Formula; Case; Method; Result
reactant complex of the gas-phase protolysis YCp3 + HCOOH → Y(HCOO)Cp2 + CpH; singlet; ωB97X-D3(BJ); "H–C distance (bond formed in the reaction) 2.23 Å; Mayer bond order for the hydrogen–carbon bond established in the course of the reaction 0.07"
pre-reactive complex for the protonolysis reaction Al(C2H5)(NH2)2 + NH3 → Al(NH2)3 + C2H6 in the gas phase; singlet; ωB97X-D3(BJ); "H–C distance (bond formed in the reaction) 3.08 Å; Mayer bond order for the hydrogen–carbon bond established in the course of the reaction 0.00"
pre-reactive complex for the protonolysis reaction Ga(C2H5)F2 + HF → GaF3 + C2H6 in the gas phase; singlet; ωB97X-D3(BJ); "H–C distance (bond formed in the reaction) 3.57 Å; Mayer bond order for the hydrogen–carbon bond established in the course of the reaction 0.00"
reactant complex of the gas-phase protolysis NbH3Cp2 + HCOOH → NbH3(HCOO)Cp + CpH; singlet; ωB97X-D3(BJ); "H–C distance (bond formed in the reaction) 2.86 Å; Mayer bond order for the hydrogen–carbon bond established in the course of the reaction 0.00"
product complex of the gas-phase protolysis Rh(C2H4)2Cp + PH3 → Rh(C2H4)2(PH2) + CpH; singlet; ωB97X-D3(BJ); "H–C distance (bond formed in the reaction) 1.10 Å; Mayer bond order for the hydrogen–carbon bond established in the course of the reaction 0.94"
transition state of the gas-phase protolysis TiCpCl3 + CH3OH → Ti(CH3O)Cl3 + CpH; singlet path; ωB97X-D3(BJ); "length of the developing hydrogen–carbon bond 1.40 Å; MBO of the forming H–C bond 0.48"
the transition state of the gas-phase protolysis Pt(CH3O)(CH3)(cod) + CH3OH → Pt(CH3O)2(cod) + CH4; "singlet path; cod: 1,5-cyclooctadiene"; ωB97X-D3(BJ); "length of the developing hydrogen–carbon bond 1.38 Å; MBO of the forming H–C bond 0.48"
transition state of the gas-phase protolysis Pt(MeCp)(CH3)2(OH) + H2O → Pt(MeCp)(CH3)(OH)2 + CH4; singlet path; ωB97X-D3(BJ); "length of the developing hydrogen–carbon bond 1.41 Å; MBO of the forming H–C bond 0.46"
reactant complex of the gas-phase protolysis Pt(CH3)2(cod) + CH3CH(CH3)OH → Pt(CH3CH(CH3)O)(CH3)(cod) + CH4; "singlet; cod: 1,5-cyclooctadiene"; ωB97X-D3(BJ); "H–C distance (bond formed in the reaction) 2.77 Å; Mayer bond order for the hydrogen–carbon bond established in the course of the reaction 0.00"
transition state of the gas-phase silylation Ru(C2H5)Cp(CO)2 + SiH2Cl2 → Ru(SiHCl2)Cp(CO)2 + C2H6; singlet path; ωB97X-D3(BJ); "length of the developing hydrogen–carbon bond 2.19 Å; MBO of the forming H–C bond 0.04"
reactant complex of the gas-phase protolysis Al(CH3CH(CH3)O)(CH3)F + HF → Al(CH3CH(CH3)O)F2 + CH4; singlet; ωB97X-D3(BJ); "H–C distance (bond formed in the reaction) 3.49 Å; Mayer bond order for the hydrogen–carbon bond established in the course of the reaction 0.00"
TS of the protolysis SiH2(CH3)2(g) + H2(g) → SiH3CH3(g) + CH4(g); singlet path; ωB97X-D3(BJ); "length of the developing hydrogen–carbon bond 1.35 Å; MBO of the forming H–C bond 0.37"
the transition state of the gas-phase protolysis ScCp2Cl + HCl → ScCpCl2 + CpH; singlet path; ωB97X-D3(BJ); "length of the developing hydrogen–carbon bond 1.45 Å; MBO of the forming H–C bond 0.34"
transition state of the gas-phase protolysis TaH3Cp2 + CH3C(O)OH → TaH3(CH3C(O)O)Cp + CpH; singlet path; ωB97X-D3(BJ); "length of the developing hydrogen–carbon bond 1.40 Å; MBO of the forming H–C bond 0.47"
reactant complex of the gas-phase reaction Hf(MeCp)2(CH3)2 + SiF(OH)(OSiH3)2 → Hf(OSiF(OSiH3)2)(MeCp)2(CH3) + CH4; "singlet; second reactant: a molecular model of a silanol beside a fluoride; surface modeled: silica"; ωB97X-D3(BJ); "H–C distance (bond formed in the reaction) 2.11 Å; Mayer bond order for the hydrogen–carbon bond established in the course of the reaction 0.11"
intermediate of the gas-phase protolysis Pt(CH3)3Cp + HBr → Pt(CH3)2CpBr + CH4; singlet, whose only reacting bonds are the old Pt-C and the new H-C; ωB97X-D3(BJ); "H–C distance (bond formed in the reaction) 1.15 Å; Mayer bond order for the hydrogen–carbon bond established in the course of the reaction 0.72"